DFT results

| Formula | Symmetry | Method | Result |
|---|---|---|---|
| Na3YI2Br4 | P21/c | r²SCAN | bulk modulus 17 GPa |
| Mo4UAl3O20 | P1, triclinic | r²SCAN+U | net magnetic moment μ 0.00 Bohr magnetons per atom |